Computed values

monoclinic Co₂Ni₃Pd₃ (P2/m), [010] axis strained by +2%, remaining dimensions unchanged by GGA-PBEsol -> net magnetic moment μ 0.83 μ_B/atom
cubic Ba₂RuBiO₆ (Fm3̄m) by GGA-PBEsol (remark: not the ground state) -> net magnetic moment μ 0.30 μ_B/atom
rhombohedral V₃PO₇ (R3m), ferromagnetic alignment by GGA-PBEsol -> net magnetic moment μ 0.55 μ_B/atom
trigonal MnAs₂O₆ (P3̄1m), ferromagnetic alignment by WC -> net magnetic moment μ 0.56 μ_B/atom